PBEsol predicts that Ga3Al3P2Bi4 (P3m1) has a lowest Γ-point phonon frequency excluding acoustic modes (imaginary reported as negative) of 20.77 cm-1. PBEsol predicts that CaMgZn2Ga (I-4m2) has a lowest Γ-point phonon frequency excluding acoustic modes (imaginary reported as negative) of 97.05 cm-1. BLYP predicts that Cs2Li2SSe (P4mm) has a lowest Γ-point phonon frequency excluding acoustic modes (imaginary reported as negative) of 51.38 cm-1. PBEsol gives Al5Sb3Te3 (Pmm2) a lowest Γ-point phonon frequency excluding acoustic modes (imaginary reported as negative) of 30.88 cm-1. r2SCAN predicts that CdHg2Zn2Se5 (R3m) (+1.2% biaxial strain in the (0001) plane) has a lowest Γ-point phonon frequency excluding acoustic modes (imaginary reported as negative) of 18.05 cm-1. PBEsol gives Ti4AuSnC2 (P-6m2) a lowest Γ-point phonon frequency excluding acoustic modes (imaginary reported as negative) of 56.86 cm-1, a phonon resistivity ρph perpendicular to c at T = 300 K of 35.14 μΩ·cm, a c-axis ρe-ph at 300 K of 92.19 μΩ·cm and an electron mean free path λ (300 K) of 4.658 nm. PBEsol predicts that WNi2 (Immm) (+2% biaxial strain in the (001) plane) has a lowest Γ-point phonon frequency excluding acoustic modes (imaginary reported as negative) of 130.5 cm-1. PBEsol gives Ca2NBr (R-3m) a lowest Γ-point phonon frequency excluding acoustic modes (imaginary reported as negative) of 96.91 cm-1, a lattice thermal conductivity at 300 K, averaged over x, y and z of 4.992 W/m·K, a κL (⊥ c, 300 K) of 5.847 W/m·K, a c-axis lattice thermal conductivity at 300 K of 3.281 W/m·K and a lattice thermal conductivity (κxx + κyy + κzz)/3 at 300 K with one isotope per element of 5.056 W/m·K. rVV10 predicts that GeBiTe3 (R-3) (on the lattice of GeSbTe3) has a lowest Γ-point phonon frequency excluding acoustic modes (imaginary reported as negative) of 27.79 cm-1. PBEsol predicts that MgTiFe4 (F-43m) (remark: doubtful) has a lowest Γ-point phonon frequency excluding acoustic modes (imaginary reported as negative) of 198.5 cm-1. AM05 predicts that hexagonal close-packed Ti (uniaxial [11-20] strain of +0.5%) has a lowest Γ-point phonon frequency excluding acoustic modes (imaginary reported as negative) of 128.2 cm-1. r2SCAN predicts that Cd2Zn2STe3 (Pm) has a lowest Γ-point phonon frequency excluding acoustic modes (imaginary reported as negative) of 24.79 cm-1. GFN1-xTB (tight binding) gives In4Al2NP5 (Pm) a lowest Γ-point phonon frequency excluding acoustic modes (imaginary reported as negative) of 39.86 cm-1. PBEsol predicts that SrSbBiO6 (P312) has a lowest Γ-point phonon frequency excluding acoustic modes (imaginary reported as negative) of 106.5 cm-1, a mean clamped-ion dielectric constant of 4.007, a n∞ (orientational average) of 2.002 and a birefringence n∥ − n⊥ relative to the optic axis of -0.286. r2SCAN+rVV10 predicts that CdI2-type GeTe2 has a lowest Γ-point phonon frequency excluding acoustic modes (imaginary reported as negative) of 110.0 cm-1. LDA gives SeOF2 (P1) (at 2 GPa) a lowest Γ-point phonon frequency excluding acoustic modes (imaginary reported as negative) of 158.3 cm-1. MACE-MPA-0+D3(BJ) (machine-learned potential) gives Zn2Ga2O5 (R3m) (on the lattice of Cd2Ga2O5) a lowest Γ-point phonon frequency excluding acoustic modes (imaginary reported as negative) of 47.92 cm-1. PBEsol gives BeCd3S4 (P-43m) (+0.5% biaxial strain in the (001) plane) a lowest Γ-point phonon frequency excluding acoustic modes (imaginary reported as negative) of 54.54 cm-1, a mean clamped-ion dielectric constant of 6.143, a n∞ (orientational average) of 2.478 and a birefringence n∥ − n⊥ relative to the optic axis of -0.008. r2SCAN predicts that CuHg2GaTe4 (Cm) (lattice parameters set to CuHg2InTe4 values) has a lowest Γ-point phonon frequency excluding acoustic modes (imaginary reported as negative) of 21.69 cm-1. r2SCAN predicts that CoPdNi4 (P3m1) (uniaxial [11-20] strain of +2.4%) has a lowest Γ-point phonon frequency excluding acoustic modes (imaginary reported as negative) of 61.40 cm-1. r2SCAN gives Si6CSn2Ge3 (C2) (-1.6% isotropic strain within the (001) plane) a lowest Γ-point phonon frequency excluding acoustic modes (imaginary reported as negative) of 78.81 cm-1. LDA predicts that HgPbS2 (P-4m2) (at 2 GPa) has a lowest Γ-point phonon frequency excluding acoustic modes (imaginary reported as negative) of -27.27 cm-1. PET-OMAD-S (machine-learned potential) predicts that Ga5PBi3Sb (R3m) has a lowest Γ-point phonon frequency excluding acoustic modes (imaginary reported as negative) of 23.23 cm-1. MACE-MPA-0 (machine-learned potential) gives CrB-type YSi (Cmcm) (+3% biaxial strain in (100), no Poisson relaxation) a lowest Γ-point phonon frequency excluding acoustic modes (imaginary reported as negative) of 123.4 cm-1.